DFT results

Task: estimate the PET-OMat-S (machine-learned potential) result for Ag2CdGeS2Se2 (space group Fmm2) (remark: without LO-TO splitting).
Answer: highest optical phonon frequency at Γ 319 1/cm